DFT results

monoclinic ordered Ga<sub>0.2</sub>Al<sub>0.8</sub>As (Cm) was studied in MACE-MPA-0 (machine-learned potential), where its energy of formation equals -0.46 eV/atom.

Within GGA-PBEsol, Fe substituting for Ir in Ru3Ir (P-3m1) (12.5% Fe) is found to have a density of states within about 0.4 eV of the Fermi level of 0.860 states/eV per atom, a spin polarisation near the Fermi level of 2.53 %, a net spin moment of the cell of 2.303 μB and a largest spin moment on one atom of 2.233 μB.

Within GGA-PBE, the (100) surface plane of CaBeTiPb2 (P4/nmm, no. 129) (4.5-Å-thick slab) is found to have a density of states within about 0.2 eV of the Fermi level of 0.630 states/eV per atom, a spin polarisation near the Fermi level of 43.12 % and a largest spin moment on one atom of 1.024 μB.

trigonal MgZn<sub>3</sub>S<sub>2</sub>Se<sub>2</sub>(11-20) surface (P3m1) (10.0 Å slab) was studied in r²SCAN+D3(BJ)-ATM, where its ionization energy equals 6.15 eV.

Li substituting for Zn in K4ZnAsP (R3m) (1 in 4) was studied in HSE, where its calculated widest gap near the Fermi level equals 0.966 eV, its calculated gap between filled and empty levels equals 0.479 eV and its largest spin moment on one atom equals 0.219 μB.

The (11-20) facet of nickeline (NiAs) (7.3 Å slab) was studied in revPBE, where its work function equals 4.69 eV.

Within r²SCAN, monoclinic NbSiC<sub>2</sub> (Pm) is found to have a lattice constant a of 5.932 Å, a lattice constant b of 3.208 Å, a lattice constant c of 12.63 Å and a β of the conventional cell of 91.82 °.

Within GFN1-xTB (tight binding), As<sub>S</sub> (site 3 of 4) in orthorhombic NbW<sub>3</sub>S<sub>8</sub> (Pmm2) (1 out of 16) is found to have a density of states within about 0.4 eV of the Fermi level of 0.376 states/eV per atom.